Calculated properties

* WS2, recoiling S atom, 2H polytype, bonded to 3 W, 150-atom cell at 0 K, at r2SCAN+rVV10's lattice, kicked about 3° off the line of one of its bonds, towards that neighbour, 3° from pointing at a bonded neighbour, 47° from the c axis, on a line that passes 0.1 Å from the W atom 2.4 Å ahead, one trajectory after a recoil of 17.2 eV: r2SCAN molecular dynamics excess potential energy over the defect-free crystal at t = 39.31 fs 6.26 eV, excess potential energy over the defect-free crystal at t = 58.34 fs 11.25 eV, excess potential energy over the defect-free crystal at t = 87.39 fs 13.68 eV, excess potential energy over the defect-free crystal at t = 135.16 fs 14.56 eV, excess potential energy over the defect-free crystal at t = 201.01 fs 13.29 eV, excess potential energy over the defect-free crystal at t = 296.56 fs 13.21 eV
* gas-phase dissociative electron attachment e⁻ + GeMe3(NH2) → GeMe3⁻ + NH2: PBE0-D3(BJ)//ωB97X-D3(BJ) (remark: not checked against measurements) thermochemical threshold at 0 K 2.56 eV
* OH-terminated disordered RuO2 layer on Ru(0001) at 3.8 OH/nm², modelling native ruthenium oxide, bis(dimethylamino)dimethylsilane adsorbed, lateral cell area: 1.57 nm²: transition-state theory on rev-vdW-DF2//r2SCAN+rVV10 (remark: not checked against measurements; includes a change of the surface's moments; includes a rearrangement of the surface; its electronic state is in doubt; one patch of a glass that a learned potential made) Ea(molecular desorption, 250 °C) in the Arrhenius rate law 1.17 eV, lg(k_des/s⁻¹), molecular desorption, T = 150 °C 6.3, lg(k_des/s⁻¹), molecular desorption, T = 250 °C 8.9, lg(k_des/s⁻¹), molecular desorption, T = 350 °C 10.7, lg(k_des/s⁻¹), molecular desorption, T = 450 °C 12.0
* the reaction CHC(C)O* → CCO* + CH* on Ir(211): RPBE//rev-vdW-DF2 ETS − EIS, with the adsorbed reactant as initial state 0.91 eV
* OH-terminated amorphous HfO2 (6.7 OH nm⁻²), C atom (bonded to 3 H and Si; one of 3 alike) of intact adsorbed SiMe3(OEt), surface coverage 0.84 nm⁻²: PBEsol ΔSCF on r2SCAN+rVV10 geometries (remark: not checked against measurements; one small patch, and a learned potential made the glass) core-level C 1s binding-energy shift (relative to C bonded to 3 H and Si in gaseous SiMe3(OEt)) -1.05 eV
* gaseous HfCp2Br, name: bromobis(cyclopentadienyl)hafnium: binary-encounter-Bethe (BEB) theory on Hartree-Fock orbitals with an ωB97M-V threshold (remark: not checked against measurements; Hartree-Fock's electronic state may differ from DFT's) total ionisation cross section σ_ion for 8 eV electrons 0.511 Å², total ionisation cross section σ_ion for 10 eV electrons 1.32 Å², total ionisation cross section σ_ion for 12 eV electrons 3.48 Å², total ionisation cross section σ_ion for 15 eV electrons 6.94 Å², total ionisation cross section σ_ion for 20 eV electrons 13.2 Å², total ionisation cross section σ_ion for 30 eV electrons 22.0 Å²
* amorphous In-Ga oxide (In:Ga = 1:5), Ga atom (neighbours O at 1.85, 1.90, 1.99, 2.04 and 2.29 Å; H at 1.84 Å; nearest metal Ga at 2.77 Å; 1.84 Å from the defect) with the most spin in its sphere at an O vacancy holding two H (charge +1; as H2; the missing O was bonded to 3 Ga; nearest metals Ga at 2.2 Å, Ga at 2.2 Å, Ga at 2.5 Å, In at 3.5 Å and Ga at 3.7 Å): DFT (r2SCAN) (remark: a learned potential made the glass; it may ionize in a larger cell; this form is never the stable one in HSE06) atomic s spin population ρs in the PAW sphere 0.065 electrons, p-orbital spin population in the atom's PAW sphere 0.057 electrons, d-orbital spin population in the atom's PAW sphere 0.016 electrons
* aqueous cleavage of the B-O bond of B(OH)2-OSi(OH)3 (a cluster model of borosilicate glass) by HF with acetic acid, extra explicit H2O: 3, etchant: 1 mol/L, preassociated, mechanism: associative: LC-ωPBE-D3(BJ)/SMD//B3LYP-D4 (remark: this method missed its lab check; in ωB97M-V/SMD it lies below a neighboring minimum, so is no barrier from that side) relative Gibbs energy of TS2 (hydrogen transfer, 25 °C, separated reactants as zero) 20.3 kJ/mol
* reaction of BCl3 with CH3OH to form BCl2OCH3 and HCl in the gas phase: transition-state theory with Eckart tunneling on ωB97M-V//ωB97X-D3(BJ) (remark: this method missed its lab check on rates) log10(k∞/cm³ molecule⁻¹ s⁻¹) at 100 °C -16.9, log10(k∞/cm³ molecule⁻¹ s⁻¹) at 200 °C -16.3, log10(k∞/cm³ molecule⁻¹ s⁻¹) at 300 °C -15.8, log10(k∞/cm³ molecule⁻¹ s⁻¹) at 400 °C -15.5
* amorphous InGaZnO4 of low density (5.53 g/cm³), O atom (bonded to 1 In, 1 Ga and 1 Zn; 3.35 Å from the defect) at an O vacancy holding one H (charge +1; as H on metal; the missing O was bonded to 2 In, 1 Ga and 1 Zn; nearest metals Ga at 1.8 Å, In at 2.2 Å, In at 2.6 Å, Zn at 3.6 Å and Zn at 3.7 Å): DFT (r2SCAN) (remark: such values missed their lab check; a learned potential made the glass; includes a lasting rearrangement of the glass) ¹⁷O NMR quadrupolar coupling parameter C_Q -4.77 MHz, asymmetry parameter η of the electric field gradient tensor 0.72
* SiCl3CH2CHCH2 adsorbed on Si-terminated NiSi2(111): detailed balance with unit sticking on r2SCAN+rVV10//rev-vdW-DF2 (remark: the same calculation in rev-vdW-DF2 missed its lab check on binding energies) log10(kd/s⁻¹) for desorption at 200 °C 5.8, log10(kd/s⁻¹) for desorption at 300 °C 8.1, log10(kd/s⁻¹) for desorption at 400 °C 9.7
* the aqueous cleavage of the Si-Si bond of SiH2(OH)-Si(OH)3 (a cluster model of silicon) by water, 3 further explicit waters, in pure water, associative path: LC-ωPBE-D3(BJ)/SMD//B3LYP-D4 (remark: this method missed its lab check) activation free energy at 25 °C (largest rise from the reactants or any earlier minimum) 126.4 kJ/mol, lg(k/s⁻¹) per bond from Eyring theory in pure H2O at 25 °C -9.3